Calculated properties

| Formula | Symmetry | Case | Theory | Remark | Result |
|---|---|---|---|---|---|
| SiO2 (silicon dioxide) | - | P_i diffusion, α-quartz, 1- charge state | RPA+ on HSE06's orbitals | this method missed its lab check | barrier height for migration in the [0 0 1] direction 1.38 eV |
| cubic CdTe (cadmium(II) telluride) | F-43m, no. 216 | He_i diffusion, zinc-blende, neutral charge state | DFT (r2SCAN) | - | E_mig for 3D diffusion 0.41 eV |
| trigonal La2O3 (lanthanum(III) oxide) | P-3m1, no. 164 | Fe_i diffusion, hexagonal, 3+ charge state, unpaired electrons: 5 | DFT (r2SCAN) | The lowest form's or the saddle's largest moves, in the smaller cell and then in HSE06, add up to over 0.8 Å, so HSE06's value is less sure | barrier to migration along the (0 0 1) plane 0.94 eV; E_m (3D, upper bound) 2.42 eV |
| MgZnSe2 | P-4m2 | Mg migration by the vacancy mechanism, charge: 2, path: the easiest | HSE06 on a learned potential's paths | - | migration energy 0.72 eV |
| orthorhombic HfBa2O4 | Pbam, no. 55 | V_Ba migration, ion charge: 2, path: the easiest | r2SCAN on a learned potential's paths | - | migration energy 0.43 eV |
| hexagonal BeO (beryllia) | P63mc, no. 186 | Si_i diffusion, wurtzite, neutral charge state | DFT (r2SCAN) | The test that the top is a first-order saddle didn't settle | barrier to migration along the (0 0 1) plane 0.54 eV; E_m (3D, upper bound) 0.82 eV |
| cubic C (carbon) | Fd-3m, no. 227 | Al_i diffusion, diamond-cubic, 1+ charge state | DFT (r2SCAN) | - | E_mig for 3D diffusion 0.46 eV |
| GeO2 | - | Cu migration by the interstitial mechanism, rutile, charge +1 | RPA+ on HSE06's orbitals | this method missed its lab check | barrier height for migration in the [0 0 1] direction 0.07 eV |